Calculated properties

harmonic transition-state theory on optB88-vdW//rev-vdW-DF2 predicts that the reaction cyclo[CH(SiH3)CHCHCHCH]* → cyclo[CH(SiH2)CHCHCHCH]* + H* on Ni/Si-terminated NiSi(111) (remark: the same calculation in rev-vdW-DF2 missed its lab check on barriers; no saddle, as the path falls straight to the products) has a base-10 logarithm of the forward reaction rate constant in s⁻¹ at 200 °C of 8.6, a base-10 logarithm of the forward reaction rate constant in s⁻¹ at 300 °C of 9.3, a base-10 logarithm of the forward reaction rate constant in s⁻¹ at 400 °C of 9.9, a base-10 logarithm of the per-site reverse rate constant in s⁻¹ at 300 °C and unit coverages of 2.7 and a log10 of the probability of reaction per surface impingement from the gas at 300 °C of 0.0. harmonic transition-state theory on r2SCAN+rVV10//rev-vdW-DF2 predicts that the surface dissociation step C₂H₂* + * → CHC* + H* on Al/Sc-terminated Al₃Sc(111) (remark: the same calculation in rev-vdW-DF2 missed its lab check on barriers) has a base-10 logarithm of the forward reaction rate constant in s⁻¹ at 200 °C of -1.2, a base-10 logarithm of the forward reaction rate constant in s⁻¹ at 300 °C of 1.4, a base-10 logarithm of the forward reaction rate constant in s⁻¹ at 400 °C of 3.2, a base-10 logarithm of the per-site reverse rate constant in s⁻¹ at 300 °C and unit coverages of 2.5 and a log10 of the probability of reaction per surface impingement from the gas at 300 °C of 0.0. harmonic transition-state theory on RPBE//rev-vdW-DF2 gives amidine formation on Ir(111) via Me-amd(ad) + CH₃OH(ad) → HMe-amd(ad) + CH₃O(ad) (HMe-amd: N,N'-dimethylacetamidine, Me-amd: N,N'-dimethylacetamidinate) a log10 k_fwd (s⁻¹ per site, unit coverages) at 200 °C of 2.5, a log10 k_fwd (s⁻¹ per site, unit coverages) at 300 °C of 4.1 and a log10 k_fwd (s⁻¹ per site, unit coverages) at 400 °C of 5.2. harmonic transition-state theory on RPBE//rev-vdW-DF2 predicts that the surface dissociation step IrH(CO)₃* + * → Ir(CO)₃* + H* on Al/Ir-terminated IrAl(110) has a base-10 logarithm of the forward reaction rate constant in s⁻¹ at 200 °C of 12.9, a base-10 logarithm of the forward reaction rate constant in s⁻¹ at 300 °C of 12.9, a base-10 logarithm of the forward reaction rate constant in s⁻¹ at 400 °C of 13.0 and a base-10 logarithm of the per-site reverse rate constant in s⁻¹ at 300 °C and unit coverages of 8.3.